Calculated properties

transition-state theory on r2SCAN+rVV10 with PBEsol's prefactor predicts that a single Mo atom adsorbed on a pseudomorphic Co bilayer on Cu(100) (remark: not checked against measurements; functionals disagree on its spin; the added element's arrangement is assumed) has a hopping rate per path in the easiest direction at 25 °C of 470000 s⁻¹, a hopping rate per path in the easiest direction at 100 °C of 9.7e+06 s⁻¹, a hopping rate per path in the easiest direction at 250 °C of 3.1e+08 s⁻¹ and a hopping rate per path in the easiest direction at 400 °C of 2.1e+09 s⁻¹.
transition-state theory on r2SCAN+rVV10 with PBEsol's prefactor predicts that an isolated Cu adatom on Mo(100) (remark: this method missed its lab check on barriers; the slab's magnetism may be an artefact) has a hopping rate per path in the easiest direction at 25 °C of 0.46 s⁻¹, a hopping rate per path in the easiest direction at 100 °C of 180 s⁻¹, a hopping rate per path in the easiest direction at 250 °C of 170000 s⁻¹ and a hopping rate per path in the easiest direction at 400 °C of 7.6e+06 s⁻¹.
transition-state theory on PBEsol gives a single Co adatom on Ru(0001) with Co in a quarter of its top layer (remark: not checked against measurements; the added element's arrangement is assumed) a hopping rate per path in the easiest direction at 25 °C of 350000 s⁻¹, a hopping rate per path in the easiest direction at 100 °C of 8.8e+06 s⁻¹, a hopping rate per path in the easiest direction at 250 °C of 3.4e+08 s⁻¹ and a hopping rate per path in the easiest direction at 400 °C of 2.6e+09 s⁻¹.
transition-state theory on r2SCAN+rVV10 with RPBE's prefactor gives an isolated Ru adatom on Co(10$\bar{1}$0) (remark: this method missed its lab check on barriers) a hopping rate per path in the easiest direction at 25 °C of 3.2e+10 s⁻¹ and a hopping rate per path in the easiest direction at 100 °C of 7.7e+10 s⁻¹.
transition-state theory on RPBE with r2SCAN+rVV10's prefactor predicts that a single Cu adatom on the Ta(110) surface whose outermost layer is one-quarter Au (remark: not checked against measurements; the added element's arrangement is assumed) has a hopping rate per path in the easiest direction at 25 °C of 3000 s⁻¹, a hopping rate per path in the easiest direction at 100 °C of 180000 s⁻¹, a hopping rate per path in the easiest direction at 250 °C of 2e+07 s⁻¹ and a hopping rate per path in the easiest direction at 400 °C of 2.7e+08 s⁻¹.
transition-state theory on r2SCAN+rVV10 predicts that a single Rh adatom on two layers of pseudomorphic Co on Rh(111) (remark: not checked against measurements; it's partly embedded in the top layer; the added element's arrangement is assumed; the prefactor is assumed, and may be tenfold off) has a hopping rate per path in the easiest direction at 25 °C of 150000 s⁻¹, a hopping rate per path in the easiest direction at 100 °C of 6.5e+06 s⁻¹, a hopping rate per path in the easiest direction at 250 °C of 5e+08 s⁻¹ and a hopping rate per path in the easiest direction at 400 °C of 6e+09 s⁻¹.
transition-state theory on r2SCAN+rVV10 gives a single silver adatom on one pseudomorphic layer of Ag on W(110) (remark: not checked against measurements; the clean slab's structure differs between functionals; the added element's arrangement is assumed) a hopping rate per path in the easiest direction at 25 °C of 1.5e+08 s⁻¹, a hopping rate per path in the easiest direction at 100 °C of 9.7e+08 s⁻¹, a hopping rate per path in the easiest direction at 250 °C of 7.9e+09 s⁻¹ and a hopping rate per path in the easiest direction at 400 °C of 2.5e+10 s⁻¹.
transition-state theory on PBEsol with r2SCAN+rVV10's prefactor predicts that a single Pt adatom on Pt(110)-(1×2), with missing rows (remark: the same calculation in r2SCAN+rVV10 missed its lab check on barriers) has a hopping rate per path in the easiest direction at 25 °C of 4.4e-08 s⁻¹, a hopping rate per path in the easiest direction at 100 °C of 0.00042 s⁻¹, a hopping rate per path in the easiest direction at 250 °C of 15 s⁻¹ and a hopping rate per path in the easiest direction at 400 °C of 4800 s⁻¹.
transition-state theory on RPBE with rev-vdW-DF2's prefactor predicts that a single Nb adatom on bare θ-TaN(0001), ending in Ta (remark: the same calculation in r2SCAN+rVV10 missed its lab check on barriers; only a scale, as the barrier is under 3 kT) has a hopping rate per path in the easiest direction at 250 °C of 1e+11 s⁻¹ and a hopping rate per path in the easiest direction at 400 °C of 1.9e+11 s⁻¹.